First-principles data

lonsdaleite (C) [P63/mmc], +2% biaxial strain in the (0001) plane; SCC-DFTB (tight binding) (remark: without LO-TO splitting); highest phonon wavenumber at q = 0 (without LO–TO splitting): 1345 1/cm [expt.: unstrained C (diamond, Fd-3m): highest zone-centre phonon 1331 cm⁻¹ (Raman)]
ZrZnLa<sub>2</sub>O<sub>6</sub> [R-3]; LDA; formation energy from the elements: -3.29 eV atom⁻¹